| Crystal | System | Method | Remark | Smallest-magnitude principal value of the ²⁹Si hyperfine tensor [MHz] | ²⁹Si hyperfine parameter A2 (principal values ordered by magnitude) [MHz] | ²⁹Si HF tensor principal value Aii (largest in magnitude) [MHz] |
|---|---|---|---|---|---|---|
| silicon-I | Au_Si–Al_Si pair, charge +1, spin 1/2, about Cs symmetry, nucleus: Si with 3 Si at 2.34 to 2.36 Å and 1 Au at 2.42 Å, with the most spin | HSE06 | the isotropic part lacks core polarization | -26.9 | -27.7 | -112 |